Compound & Symmetry & Case & Theory & V/N [Å³/atom] \\
\hline
Ge$_{9}$C & R3m & ε_[0001] = -0.8%, uniaxial & DFT-HSE06 & 20.6 \\
SrLaPt2Zn2 & P-3m1 & - & DFT-HSE06 & 23.5 \\
double perovskite NaBa$_{2}$O$_{6}$I & - & - & DFT (LDA) & 14.1 \\
HfMoGa & P4/nmm & - & DFT-HSE06 & 17.4 \\